We ran rev-vdW-DF2 on *CH2OH → *HCHO + *H on the Si/Ti-terminated Ti5Si3(0001) facet (remark: the program warned about an electronic state) and found that its O-H distance in the transition state (breaking bond) is 1.33 Å, its magnitude of the transition state's imaginary frequency (rigid slab) is 1304 cm-1, its net Bader charge on the adsorbate in the transition state is -1.00 e and its zero-point correction to the forward barrier is -0.17 eV.